Simulation summary

A complex of vanadium substituting for silicon and a silicon antisite on the carbon site in 4H-carborundum (4H polytype, charge -1, spin 1, on the quasi-cubic site of C and the quasi-cubic site of Si, about C3v symmetry, nucleus: V with 4 C at 2.00 to 2.42 Å and 4 Si at 2.28 to 2.65 Å, part of the defect and with the most spin) was studied in HSE06 (remark: not checked against measurements), where its CQ(⁵¹V) equals 3.56 MHz and its EFG asymmetry (Vxx − Vyy)/Vzz equals 0.00.